First-principles data

NiAu₂F₈ [C2] / r²SCAN+U+rVV10 / maximum spin moment within an atomic sphere: 1.74 Bohr magnetons